{"compound": "aqueous cleavage of the Si-C bond of Si(OH)2F-CH2SiH3 (a cluster model of SiC or SiCO) by HF with H3O⁺", "system": "associative reaction path, 1 M etchant as a preformed complex, 3 added explicit waters", "method": "ωB97M-V/C-PCM//B3LYP-D4", "remark": "this method missed its lab check", "G_rel of the reactant complex (RC) at 25 °C, with the infinitely separated reactants set to zero [kJ mol⁻¹]": 29.2, "G_rel of the Si–F bond-forming, H-transfer transition state TS1 (25 °C, zero at separated reactants) [kJ mol⁻¹]": 60.5, "free energy ΔG of the reaction intermediate referenced to infinitely separated reactants (adduct, 25 °C) [kJ mol⁻¹]": 48.1, "ΔG‡(TS2) with respect to the separated reactants for Si–C scission with H transfer at 25 °C [kJ mol⁻¹]": 152.8, "relative Gibbs energy of the post-reaction complex (25 °C, separated reactants as zero) [kJ mol⁻¹]": -58.1}
{"compound": "cleavage of the Ge–Si bond by aqueous OH⁻ in the Ge(SiH3)(OH)2-SiH3 cluster model of SiGe", "system": "associative pathway, 2 additional explicit waters, etchant concentration 1 mol/L", "method": "ωB97M-V/C-PCM//B3LYP-D4", "remark": "this method missed its lab check", "G_rel of the reactant complex (RC) at 25 °C, with the infinitely separated reactants set to zero [kJ mol⁻¹]": -1.3, "G_rel of the Ge–O bond-forming, H-transfer transition state TS1 (25 °C, zero at separated reactants) [kJ mol⁻¹]": 7.8, "Gibbs free energy of the first intermediate (adduct) relative to the separated reactants at 25 °C [kJ mol⁻¹]": 4.2, "ΔG_TS2 relative to the free reactants (Ge-Si breaking, T = 25 °C) [kJ mol⁻¹]": 42.0, "free energy of intermediate 2, with the bond cleaved and a new group on the centre, relative to the isolated reactants at 25 °C [kJ mol⁻¹]": 37.6, "ΔG‡ for H transfer via TS3 measured from the separated reactants at 25 °C [kJ mol⁻¹]": 49.5}
{"compound": "oxidation of the Si–Ge bond in the SiGe cluster model Si(OH)3-GeH3 by H2SO5 in aqueous solution", "system": "extra explicit H2O: 3, etchant: 1 M and preassociated, oxidation: multistep", "method": "ωB97M-V/C-PCM//B3LYP-D4", "remark": "this method missed its lab check", "G_rel of the reactant complex (RC) at 25 °C, with the infinitely separated reactants set to zero [kJ mol⁻¹]": 12.0, "relative Gibbs free energy of TS1 (Si-O bond forming and 2 H transfers, 25 °C, separated reactants set to zero) [kJ mol⁻¹]": 54.4, "free energy ΔG of the reaction intermediate referenced to infinitely separated reactants (adduct, 25 °C) [kJ mol⁻¹]": 54.3, "free energy of the second TS referenced to infinitely separated reactants (Ge–O forms, Si–Ge breaks, O–O breaks, 2 H transfers) at 25 °C [kJ mol⁻¹]": 97.8, "relative Gibbs energy of the post-reaction complex (25 °C, separated reactants as zero) [kJ mol⁻¹]": -471.4}
{"compound": "SiCN etching in water (cluster Si(CH3)(NH2)2-NHSiH3, Si-N bond broken by 2 HF)", "system": "associative reaction path, 1 M etchant as a preformed complex, 3 added explicit waters", "method": "r²SCAN-D4/SMD//B3LYP-D4", "remark": "this method missed its lab check", "G_rel of the reactant complex (RC) at 25 °C, with the infinitely separated reactants set to zero [kJ mol⁻¹]": -11.4, "Gibbs free energy of the first intermediate (adduct) relative to the separated reactants at 25 °C [kJ mol⁻¹]": -44.4, "relative Gibbs energy of the adduct INT2 (25 °C, separated reactants as zero) [kJ mol⁻¹]": -74.8, "TS3 free energy referenced to the free reactants (Si-F bond making, 25 °C) [kJ mol⁻¹]": -54.6, "relative free energy ΔG of the adduct INT3 at 25 °C with the separated reactants as reference [kJ mol⁻¹]": -87.1, "Gibbs free energy of the fourth transition state (H transfer) relative to the separated reactants at 25 °C [kJ mol⁻¹]": -66.6}
{"compound": "aqueous cleavage of the Si-H bond of Si-H on the dimer of a nine-atom cage cut from Si(100) and capped with H (a cluster model of silicon) by OH⁻ with N(CH3)4⁺", "system": "associative reaction path, 1 M etchant as a preformed complex, 3 added explicit waters", "method": "ωB97M-V/SMD//B3LYP-D4", "remark": "this method missed its lab check", "G_rel of the reactant complex (RC) at 25 °C, with the infinitely separated reactants set to zero [kJ mol⁻¹]": 23.0, "activation free energy from the separated reactants to the first transition state (Si–O bond formation) at 25 °C [kJ mol⁻¹]": 44.5, "free energy ΔG of the reaction intermediate referenced to infinitely separated reactants (adduct, 25 °C) [kJ mol⁻¹]": 16.8, "ΔG‡ of TS2 (Si–H scission with H transfer, 25 °C) measured from the separated reactants [kJ mol⁻¹]": 65.8, "relative Gibbs energy of the post-reaction complex (25 °C, separated reactants as zero) [kJ mol⁻¹]": -62.8}
{"compound": "the aqueous cleavage of the Si-O bond of Si(OPO(OH)2)(OSiH3)2-OSiH3 (a cluster model of SiO2) by H3PO4", "system": "3 further explicit waters, etchant at 1 mol/L, associative path", "method": "ωB97M-V/C-PCM//B3LYP-D4", "remark": "this method missed its lab check", "G_rel of the reactant complex (RC) at 25 °C, with the infinitely separated reactants set to zero [kJ mol⁻¹]": -14.6}
{"compound": "SiF3–CH3 + F⁻(aq) (Si–C cleavage, low-k OSG cluster model)", "system": "associative pathway, 6 additional explicit waters, etchant concentration 1 mol/L", "method": "ωB97M-V/C-PCM//B3LYP-D4", "remark": "this method missed its lab check", "G_rel of the reactant complex (RC) at 25 °C, with the infinitely separated reactants set to zero [kJ mol⁻¹]": 29.2, "Gibbs free energy of the first intermediate (adduct) relative to the separated reactants at 25 °C [kJ mol⁻¹]": -8.0, "relative Gibbs energy of the adduct INT2 (25 °C, separated reactants as zero) [kJ mol⁻¹]": 5.3, "G_rel(TS3) referenced to separated reactants, Si-C bond cleavage plus H transfer, 25 °C [kJ mol⁻¹]": 114.7, "relative Gibbs energy of the post-reaction complex (25 °C, separated reactants as zero) [kJ mol⁻¹]": -111.9}
{"compound": "aqueous cleavage of the Si-B bond of SiF3-BH3⁻ (a cluster model of boron-doped silicon) by F⁻", "system": "associative pathway, 3 additional explicit waters, etchant concentration 1 mol/L", "method": "r²SCAN-D4/SMD//B3LYP-D4", "remark": "this method missed its lab check; continuum solvation is poor at so high a charge", "G_rel of the reactant complex (RC) at 25 °C, with the infinitely separated reactants set to zero [kJ mol⁻¹]": 38.1, "G_rel of the Si–O bond-forming, H-transfer transition state TS1 (25 °C, zero at separated reactants) [kJ mol⁻¹]": 91.1, "Gibbs free energy of the first intermediate (adduct) relative to the separated reactants at 25 °C [kJ mol⁻¹]": 84.5, "G(TS2) − G(separated reactants) for H transfer at 25 °C [kJ mol⁻¹]": 117.4, "relative Gibbs energy of the adduct INT2 (25 °C, separated reactants as zero) [kJ mol⁻¹]": 9.7, "Gibbs energy of the third transition state relative to the separated reactants (Si-F forms and Si-B breaks, 25 °C) [kJ/mol]": 56.5}
{"compound": "cleavage of the Sc–N bond by HCl in water for the Sc(OH)F(H2O)-NHSc(OH)2(H2O) cluster model of ScN", "system": "explicit solvation by 3 extra waters, 1 molar etchant in preassociated form, bond from metal to entering group formed first", "method": "ωB97M-V/SMD//B3LYP-D4", "remark": "this method missed its lab check; includes the metal's uptake of water; the metal may hold too few waters; forms with a further bridge, which can be much lower, were left out", "G_rel of the reactant complex (RC) at 25 °C, with the infinitely separated reactants set to zero [kJ mol⁻¹]": -132.7, "activation free energy from the separated reactants to the first transition state (Sc–Cl bond formation) at 25 °C [kJ mol⁻¹]": -100.0, "free energy at 25 °C of the intermediate with the bond unbroken and a new non-aqua ligand on the metal centre, relative to the isolated reactants [kJ mol⁻¹]": -142.0, "relative Gibbs energy of TS2 (Sc-N cleavage and H transfer, 25 °C, separated reactants = 0) [kJ mol⁻¹]": -87.7, "relative Gibbs energy of the post-reaction complex (25 °C, separated reactants as zero) [kJ mol⁻¹]": -191.1}
{"compound": "Si–Ge bond cleavage in SiH3-GeH3 (SiGe cluster model) by HF2⁻ and NH4⁺ in aqueous solution", "system": "associative reaction path, 1 M etchant as a preformed complex, 3 added explicit waters", "method": "LC-ωPBE-D3(BJ)/SMD//B3LYP-D4", "remark": "this method missed its lab check", "G_rel of the reactant complex (RC) at 25 °C, with the infinitely separated reactants set to zero [kJ mol⁻¹]": 26.9, "relative Gibbs free energy of TS1 (Si-F bond forming and 2 H transfers, 25 °C, separated reactants set to zero) [kJ mol⁻¹]": 73.5, "Gibbs free energy of the first intermediate (adduct) relative to the separated reactants at 25 °C [kJ mol⁻¹]": 67.4, "free energy of intermediate 2, with the bond cleaved and a new group on the centre, relative to the isolated reactants at 25 °C [kJ mol⁻¹]": 96.0, "ΔG‡ for H transfer via TS3 measured from the separated reactants at 25 °C [kJ mol⁻¹]": 90.8, "relative Gibbs energy of the post-reaction complex (25 °C, separated reactants as zero) [kJ mol⁻¹]": -52.2}
{"compound": "oxidation of the Si–Ge bond in the SiGe cluster model SiH2(GeH3)-GeH3 by Cl2 in aqueous solution", "system": "oxidation by a one-step mechanism, 1 mol dm⁻³ etchant, 3 explicit water molecules added", "method": "PBE0-D3(BJ)/SMD//B3LYP-D4", "remark": "this method missed its lab check", "G_rel of the reactant complex (RC) at 25 °C, with the infinitely separated reactants set to zero [kJ mol⁻¹]": 26.1, "Gibbs free energy of the transition state (Si–Cl and Ge–Cl formation, Si–Ge and Cl–Cl cleavage) relative to the separated reactants at 25 °C [kJ mol⁻¹]": 77.9, "relative Gibbs energy of the post-reaction complex (25 °C, separated reactants as zero) [kJ mol⁻¹]": -305.4}
{"compound": "aqueous cleavage of the Ge-Ge bond of Ge(OGeH3)(GeH3)2-GeH3 (a cluster model of germanium under its native oxide) by HF", "system": "microsolvated by 3 additional H2O, c(etchant) = 1 mol/L, direct path without an adduct", "method": "PBE0-D3(BJ)/SMD//B3LYP-D4", "remark": "this method missed its lab check", "G_rel of the reactant complex (RC) at 25 °C, with the infinitely separated reactants set to zero [kJ mol⁻¹]": 13.1, "free energy of the first transition state (Ge–F bond formation, Ge–Ge bond breaking and hydrogen transfer) with respect to the isolated reactants at 25 °C [kJ mol⁻¹]": 142.5, "G_rel of the intermediate after bond scission and attachment of a new group to the center (25 °C, reference: separated reactants) [kJ mol⁻¹]": 126.3, "relative Gibbs energy of the post-reaction complex (25 °C, separated reactants as zero) [kJ mol⁻¹]": 21.8}
{"compound": "oxidation of the Ga–P bond in the GaP cluster model Ga(OH)2(H2O)-PH2 by H2O2 in aqueous solution", "system": "1 explicit waters beyond the reactants, c(etchant) = 1 mol/L, multistep oxidation", "method": "LC-ωPBE-D3(BJ)/SMD//B3LYP-D4", "remark": "this method missed its lab check; includes the metal's uptake of water; the metal may hold too few waters", "G_rel of the reactant complex (RC) at 25 °C, with the infinitely separated reactants set to zero [kJ mol⁻¹]": 5.8, "activation free energy from the separated reactants to the first transition state (Ga–O bond formation) at 25 °C [kJ mol⁻¹]": 36.8, "ΔG(INT1) at 25 °C relative to separated reactants (scissile bond intact, incoming non-water ligand coordinated to the metal) [kJ mol⁻¹]": 23.1, "Gibbs free energy change from the isolated reactants to the second transition state (involving 3 H transfers) at 25 °C [kJ mol⁻¹]": 66.2, "Gibbs energy of the 2nd intermediate with respect to the infinitely separated reactants at 25 °C (bond retained, new group other than water coordinated to the metal) [kJ mol⁻¹]": 23.7, "Gibbs energy of the third transition state relative to the separated reactants (P-O forming, Ga-P breaking, O-O breaking and H transfer, 25 °C) [kJ mol⁻¹]": 120.5}
{"compound": "aqueous HCl-assisted H2O2 oxidation of the Si-H bond of Si(GeH3)3-H, a cluster model for SiGe", "system": "1 mol dm⁻³ preassociated etchant, 3 further water molecules treated explicitly, oxidation in one elementary step", "method": "ωB97M-V/SMD//B3LYP-D4", "remark": "this method missed its lab check", "G_rel of the reactant complex (RC) at 25 °C, with the infinitely separated reactants set to zero [kJ mol⁻¹]": 25.5, "relative Gibbs energy of the post-reaction complex (25 °C, separated reactants as zero) [kJ mol⁻¹]": -394.2}
{"compound": "cleavage of the Si–O bond by H3PO4 in water for the Si(OSiH3)(OH)2-OSiH3 cluster model of SiO2", "system": "associative pathway, 2 additional explicit waters, etchant concentration 1 mol/L", "method": "r²SCAN-D4/SMD//B3LYP-D4", "remark": "this method missed its lab check", "G_rel of the reactant complex (RC) at 25 °C, with the infinitely separated reactants set to zero [kJ mol⁻¹]": 15.0, "activation free energy from the separated reactants to the first transition state (Si–O bond formation) at 25 °C [kJ mol⁻¹]": 40.5, "Gibbs free energy of the first intermediate (adduct) relative to the separated reactants at 25 °C [kJ mol⁻¹]": 33.8, "G(TS2) − G(separated reactants) for H transfer at 25 °C [kJ mol⁻¹]": 60.3, "relative Gibbs energy of the adduct INT2 (25 °C, separated reactants as zero) [kJ mol⁻¹]": 59.1, "relative Gibbs energy of the post-reaction complex (25 °C, separated reactants as zero) [kJ mol⁻¹]": 16.4}
{"compound": "aqueous-phase rupture of the Si–O linkage by the HF/H3O⁺ pair in aluminum silicate modeled as the cluster Si(OH)3-OAl(OH)2(H2O)", "system": "associative reaction path, 1 M etchant as a preformed complex, 3 added explicit waters", "method": "LC-ωPBE-D3(BJ)/SMD//B3LYP-D4", "remark": "this method missed its lab check; includes the metal's uptake of water; the metal may hold too few waters; forms with a further bridge, which can be much lower, were left out", "G_rel of the reactant complex (RC) at 25 °C, with the infinitely separated reactants set to zero [kJ mol⁻¹]": -64.1, "activation free energy from the separated reactants to the first transition state (Si–F bond formation) at 25 °C [kJ mol⁻¹]": -11.3, "Gibbs free energy of the first intermediate (adduct) relative to the separated reactants at 25 °C [kJ mol⁻¹]": -21.7, "Gibbs free energy change from the isolated reactants to the second transition state (involving 2 H transfers) at 25 °C [kJ mol⁻¹]": -9.3, "relative Gibbs energy of the adduct INT2 (25 °C, separated reactants as zero) [kJ mol⁻¹]": -43.2, "ΔG‡ for Si-O bond cleavage via TS3 measured from the separated reactants at 25 °C [kJ mol⁻¹]": -10.8}